DFT results

Tl2HF3 (space group Immm) / DFT-HSE06 (remark: or more) / HSE06 hole effective mass along the heaviest direction 50 m_e
Fe4PbSr6O10Cl6 (space group P4/mmm), carriers: holes / DFT-HSE06 (remark: or more, without spin-orbit coupling) / HSE06 hole effective mass along the heaviest direction 50 m_e
AuK2AsS4 (space group P21/m) / DFT-HSE06 (remark: or more) / HSE06 hole effective mass along the heaviest direction 50 m_e
BeRe2O8 (beryllium perrhenate) (space group P-3m1) / DFT-HSE06 (remark: or more) / HSE06 hole effective mass along the heaviest direction 50 m_e